According to r2SCAN+U, Cu3CdMnAsO6 (space group C2) has a formation enthalpy of -1.2 eV per atom.